First-principles data

According to r2SCAN + spin-orbit coupling, monoclinic Cs2F4O2Te [No. 12] has a spin-orbit-induced spin splitting in the valence band of 0.00 meV, a valence-band linear Rashba/Dresselhaus spin-splitting coefficient of 0.00 eV Å, a conduction band spin-splitting energy of 0.00 meV and a linear spin-splitting coefficient of the conduction band of 0.00 eV Å.